Crystal  Symmetry  Functional  Reuss bulk modulus at 300 K by r2SCAN+U [GPa]
CoSO4  Cmcm  r2SCAN+U, Reuss's bound at 300 K  73.8